Computed values

Within PBEsol, a two-dimensional (2D) nanosheet of NbS₂ (niobium disulphide) (uniaxial strain of +1% in the sheet plane, transverse to the shortest primitive vector) is found to have a DOS near E_F (about ±0.2 eV) of 0.611 states/eV per atom, a strain energy per atom of 0.623 meV atom⁻¹ and a 2D uniaxial stress σ (positive in tension) of 0.829 N/m.
GaPd₆Ba₂As in R3̄m (uniaxial strain ε = -0.5% along [0001]) was studied in PBEsol (remark: doubtful: the average over energy may be far from the value at the Fermi level itself, and can even change the other way), where its DOS near E_F (about ±0.2 eV) equals 0.319 states/eV per atom.
Within r²SCAN, Zn₄NbTi in F4̄3m is found to have a DOS near E_F (about ±0.2 eV) of 1.011 states/eV per atom.
AgCo4Ni3 in C2/m was studied in r²SCAN, where its DOS near E_F (about ±0.2 eV) equals 1.007 states/eV per atom, its spin polarization near E_F equals -72.39 % and its maximum atom-resolved spin moment equals 1.960 μB.
IrBa₂O₄ in I4/mmm ((100)-plane biaxial strain: +0.8%) was studied in PBEsol, where its DOS near E_F (about ±0.2 eV) equals 0.513 states/eV per atom, its strain energy per atom equals 1.193 meV atom⁻¹ and its mean in-plane stress σ_∥ (positive = tensile) equals 1.567 GPa.
Within r²SCAN, PdCaSi₂Ge in I4mm is found to have a DOS near E_F (about ±0.2 eV) of 0.290 states/eV per atom.
Within LDA, ordered CrTa₀.₅Nb₀.₅C₂ in P2/m is found to have a DOS near E_F (about ±0.2 eV) of 0.737 states/eV per atom, a spin polarization near E_F of 37.05 % and a maximum atom-resolved spin moment of 1.591 μB.
Within r²SCAN, PbGaZn₄Ag₂Ba₂ in C2 (-2.4% strain along the [010] axis, no transverse cell relaxation) is found to have a DOS near E_F (about ±0.2 eV) of 0.406 states/eV per atom, a strain energy per atom of 3.067 meV atom⁻¹ and a σ (uniaxial, tension positive) of -1.821 GPa.